Computed values

Within LAK on r2SCAN geometries, an O atom (bonded to 1 In, 1 Ga and 2 Zn; to 1 In, 1 Ga and 1 Zn without the defect; 2.80 Å from the defect) at interstitial H (charge -1; as a hydroxyl; nearest metals Ga at 2.4 Å, Ga at 2.6 Å, Zn at 2.9 Å, In at 2.9 Å and Zn at 3.0 Å) in am-InGaZnO₄ (remark: such values missed their lab check; a learned potential made the glass; it may ionize in a larger cell; metals trap two of the electrons, and in HSE06 such forms are almost never as stable as charge +1; includes a lasting rearrangement of the glass) is found to have a NQCC C_Q for ¹⁷O of 2.52 MHz.